Computed values

Calculations on a Si substitutional on Ga (SiGa) (site 3 of 3) in Ga$_{4}$Mo$_{3}$Ti$_{3}$ [Amm2, no. 38] (doped with 25% silicon) with GGA-PBEsol yield a density of states within about 0.4 eV of the Fermi level of 0.461 states/eV per atom.
With rev-vdW-DF2, we obtain for GeBiSbSe4 [R3m] (remark: doubtful: the gap is so narrow that the bands may be inverted) a hole mass (harmonic mean over directions) of 0.246 m_e.
With HSE06@PBE, we obtain for Zn$_{5}$SSe$_{2}$Te$_{2}$ [Cm, no. 8] a computed band gap of 1.7 eV.
Calculations on Cu2InAlO4 [P2/m] with DFT-LDA yield a lattice constant a of 5.345 Å, a lattice constant b of 3.024 Å, a lattice constant c of 5.920 Å and a β of the conventional cell of 107.9 °.
With r2SCAN meta-GGA, we obtain for SnSi2 [P3m1] a lattice constant a of 4.097 Å and a lattice constant c of 20.37 Å.
Calculations on ordered Sn$_{0.125}$Si$_{0.375}$Ge$_{0.5}$ [Amm2, no. 38] with MACE-MPA-0 (machine-learned potential) yield an energy of formation of 0.3 eV per atom.
With WC, we obtain for an O substitutional on N (ON) in Cu$_{3}$NF$_{3}$ [Pm-3m, no. 221] (1 out of 4) (remark: doubtful: the average over energy may be far from the value at the Fermi level itself, and can even change the other way) a density of states within about 0.4 eV of the Fermi level of 0.593 states/eV per atom.
Calculations on the (1 1 0) surface of MgO [F-43m, no. 216] (16.3 Å thin film) with MS2 yield a computed smallest direct gap of 3.417 eV. Experimentally, bulk MgO (magnesia, Fm-3m) has a band gap of 7.8 eV.
Calculations on Sn$_{6}$Mn$_{6}$Mg [P6/mmm, no. 191] with WC yield a computed band gap of 0.0 eV.
With GW (G0W0@PBE), we obtain for PbSbAsO$_{6}$ [P312, no. 149] a computed band gap of 3.6 eV.
Calculations on O substituting for N in TiHfCN [R3m] (14.3% O) with revTPSS yield a density of states within about 0.4 eV of the Fermi level of 0.300 states/eV per atom.
With GGA-PBE, we obtain for ZnCdMgO$_{3}$ [P3m1, no. 156] a lattice constant a of 3.361 Å, a lattice constant c of 8.411 Å, a density of 5.047 g/cm³, a mean distance to the nearest neighbour of 2.019 Å and a shortest distance between two atoms of 1.968 Å.